r2SCAN+rVV10 gives Mo (110)/Mo$_2$C (101) a work of separation of 4.45 J/m², a work of adhesion (at most twice the metal's surface energy) of 4.45 J/m² and a contact angle of 71 degrees.